amorphous InGaZnO4 with a low mass density of 4.75 g cm⁻³, O atom (bonded to 3 In; 3.88 Å from the defect) at an O vacancy holding two H (charge 0; as two H on metals; the missing O was bonded to 2 In and 1 Ga; nearest metals Ga at 1.9 Å, In at 2.3 Å, In at 2.3 Å, In at 3.5 Å and Zn at 4.0 Å) | HSE06 on r2SCAN geometries (remark: such values missed their lab check; a learned potential made the glass) | quadrupole coupling C_Q of ¹⁷O: 4.29 MHz